First-principles data

PET-MAD-S 1.6+D3(BJ) (machine-learned potential) predicts that HgZnTe2 (space group P3m1) (P3m1 order with 17% unlike pairs) has an E_f of -0.36 eV/atom.

revPBE predicts that orthorhombic TaTiO₄ (space group Cmmm, no. 65) has an E_f of -2.84 eV/atom.

PBE gives tetragonal Ca₄InBi (space group P4mm, no. 99) an E_f of -0.51 eV/atom.

TPSS gives tetragonal Pb₄HgS₅ (space group I-4m2, no. 119) an E_f of -0.28 eV/atom.

SCAN gives orthorhombic Cs₂Pd₂PtS₄ (space group Fmmm, no. 69) (remark: doubtful: it includes the strain energy of another functional's geometry) an E_f of -0.93 eV/atom.

PBE+D3(BJ) gives orthorhombic GeSiAs₂Cl₂ (space group Pmm2, no. 25) an E_f of -0.03 eV/atom.

r2SCAN predicts that orthorhombic CsAsI₄ (space group Cmmm, no. 65) has an E_f of -0.76 eV/atom.

PET-MAD-S 1.6 (machine-learned potential) gives hexagonal MgReN₂ (space group P6₃/mmc, no. 194) an E_f of -0.55 eV/atom.

SCAN gives trigonal GaBP₂ (space group P3m1, no. 156) an E_f of -0.17 eV/atom.

PBE predicts that orthorhombic KLaTi₂O₆ (space group Pmm2, no. 25) has an E_f of -3.04 eV/atom.

rev-vdW-DF2 gives tetragonal PbCuO₂ (space group P4mm, no. 99) an E_f of -0.91 eV/atom.

LDA gives hexagonal Al₃V₃N₈ (space group P-6, no. 174) an E_f of -1.12 eV/atom.

PBE predicts that orthorhombic IrRu₃O₈ (space group Cmmm, no. 65) has an E_f of -1.00 eV/atom.

PBEsol gives Zr4PtZn (space group C2/m) an E_f of -0.46 eV/atom.

PBE+D3(BJ) predicts that InSb3Se6 (space group R3m) has an E_f of -0.33 eV/atom.

optB86b-vdW gives Cd3P2 (space group Pn-3m) (remark: doubtful: it includes the strain energy of another functional's geometry) an E_f of 0.18 eV/atom. Experimentally, Cd3P2 (P42/nmc) has a formation enthalpy of -27.4 kcal/mol (298 K).